formula	space group	system	theory	remark	electron band mass [m_0]
hexagonal La2O2S	P-3m1	-	PBEsol	-	0.93
HfGeO4	R-3m	in the unit cell of HfZrO4	LAK	-	0.33
ordered Ge0.7Si0.3	R3m	external pressure of 2 GPa	PBE	doubtful	0.20
FeBi2LaO6	R3	-	PBEsol	doubtful	3.73
LaRbS2	R-3m	uniaxially strained by +1.6% along [0001], zero transverse strain	PBEsol	-	0.65
AlB3N3P	Imm2	external pressure of 1.5 GPa	GFN1-xTB (tight binding)	-	0.87
ordered In0.2Al0.8Sb	R3m	external pressure of 2 GPa	r2SCAN	doubtful: two programs disagree under PBEsol	0.31
Ta2LiKO6	Amm2	-	PBE	-	0.49
ordered Mg0.25Zn0.75O	Cm	-	PBEsol	-	0.20
HfSnS3Se	P3m1	-	PBEsol	-	0.42
SnZrPb2O6	Pmm2	-	mBJ	-	0.39
SnSi2O6	C222	-	r2SCAN+rVV10	-	0.61
K2ClF	P4/mmm	-	PBE	-	0.51
ordered Sn0.2Si0.8C	P3m1	-	PBE	-	0.42
α-GaPO4	P3121	-1% [11-20] uniaxial strain	PBE	-	0.52
AlInO3	Imma	-	AM05	-	0.28